{"compound": "InP", "system": "+2.4% uniaxial strain along [001], other dimensions held", "method": "GW (G₀W₀@PBE)", "calculated minimum direct energy gap [eV]": 0.968, "experimental value": "unstrained InP (sphalerite, F-43m): band gap = 1.3 eV"}
{"compound": "ZnKCO3F", "space_group": "P-6m2", "system": "on the lattice of KCdCO3F", "method": "r2SCAN+rVV10", "calculated minimum direct energy gap [eV]": 1.456}
{"compound": "2H-AlP", "system": "+1% uniaxial strain along [1-100]", "method": "GW (G₀W₀@PBE)", "calculated minimum direct energy gap [eV]": 3.153, "experimental value": "unstrained AlP (F-43m): smallest direct gap = 3.6 eV (298 K)"}
{"compound": "InGaSe2", "space_group": "P-6m2", "method": "HSE06@PBE", "calculated minimum direct energy gap [eV]": 1.055}
{"compound": "ordered GeZr0.5Ti0.5O3", "space_group": "Fm-3m", "method": "r2SCAN", "calculated minimum direct energy gap [eV]": 2.003}
{"compound": "cubic GeTe", "space_group": "Fm-3m", "method": "r2SCAN", "remark": "doubtful: the gap is so narrow that the bands may be crossed or inverted", "calculated minimum direct energy gap [eV]": 0.145}
{"compound": "RbNaHI", "space_group": "P4mm", "system": "+2% uniaxial strain along [001], other dimensions held", "method": "GW (G₀W₀@LDA)", "calculated minimum direct energy gap [eV]": 5.638}
{"compound": "LuLaCO", "space_group": "R3m", "method": "r2SCAN", "calculated minimum direct energy gap [eV]": 0.426}
{"compound": "Si2N2O", "space_group": "Cmc21", "system": "+2.4% uniaxial strain along [010], other dimensions held", "method": "PBE+D3(BJ)", "calculated minimum direct energy gap [eV]": 4.794}
{"compound": "ordered Ge0.125Si0.875", "space_group": "P-43m", "system": "-3.6% biaxial strain in the (001) plane", "method": "r2SCAN", "calculated minimum direct energy gap [eV]": 0.245}
{"compound": "BiAgCl4", "system": "2D slab", "method": "PBE", "calculated minimum direct energy gap [eV]": 1.777}
{"compound": "Ba3SrNb2O9", "space_group": "P-3m1", "system": "+3% biaxial strain in the (0001) plane", "method": "HSE06@PBE", "calculated minimum direct energy gap [eV]": 4.597}